Calculated properties

At the rev-vdW-DF2 level, the Nb2WMo8(001) surface in C2/m (thickness t = 20.4 Å) (remark: doubtful: it includes the strain energy of another functional's geometry) shows a surface energy of 3.44 J/m².
According to r2SCAN+SOC, the Ta5W(100) surface in Cmmm (thickness t = 13.8 Å) (remark: doubtful: it includes the strain energy of another functional's geometry) has a surface energy of 2.75 J/m².
According to HSE06, the Ti4GaC2Se(11-20) surface in P-6m2 (thickness t = 7.8 Å) (remark: doubtful: it includes the strain energy of another functional's geometry) has a surface energy of 2.23 J/m².
At the r²SCAN level, the (010) surface of VCoGe in Pnma (3.6 Å film) shows a surface energy of 2.11 J/m².
At the r2SCAN+SOC level, the ZrAg4(001) surface in Immm (thickness t = 14.5 Å) (remark: doubtful: it includes the strain energy of another functional's geometry) shows a surface energy of 0.96 J/m².
At the PBEsol level, the KGaSe2(001) surface in C2/c (thickness t = 16.1 Å) shows a surface energy of 0.35 J/m².
According to r²SCAN, the (11-20) surface of Nd2O2S in P-3m1 (3.9 Å film) (remark: doubtful: the reference from which the result counts may be unsound) has a surface energy of 0.58 J/m².
At the HSEsol level, the ordered TiIn0.8Al0.2(101) surface in P4/mmm (thickness t = 8.7 Å) (remark: doubtful: it includes the strain energy of another functional's geometry) shows a surface energy of 1.85 J/m².
At the MS0 level, the Sr2CdSb2(010) surface in Cmc21 (thickness t = 8.8 Å) (remark: doubtful: it includes the strain energy of another functional's geometry) shows a surface energy of 0.57 J/m².
According to PBEsol, the ScPtGaAl(010) surface in Cmc21 (thickness t = 9.7 Å) has a surface energy of 1.56 J/m².
According to PET-MAD-S 1.6 (machine-learned potential), the (100) surface of Fr2TaOCl5 in I4mm (3.5 Å film) has a surface energy of 0.19 J/m².
According to HSE06, the V8Au(110) surface in I4/mmm (thickness t = 6.3 Å) (remark: doubtful: it includes the strain energy of another functional's geometry) has a surface energy of 3.33 J/m².
At the r2SCAN+SOC level, the V4Pt5Au(110) surface in P4/mmm (thickness t = 3.8 Å) (remark: doubtful: it includes the strain energy of another functional's geometry) shows a surface energy of 2.41 J/m².
According to HSE12s, the SrSeO4(001) surface in P21/c (thickness t = 10.4 Å) (remark: doubtful: it includes the strain energy of another functional's geometry) has a surface energy of 0.37 J/m².
At the HSE03 level, the ScZrRuFe(110) surface in F-43m (thickness t = 6.7 Å) (remark: doubtful: it includes the strain energy of another functional's geometry) shows a surface energy of 1.47 J/m².
At the HSE06 level, the FeRhCo2(100) surface in I-4m2 (thickness t = 7.2 Å) (remark: doubtful: it includes the strain energy of another functional's geometry) shows a surface energy of 1.93 J/m².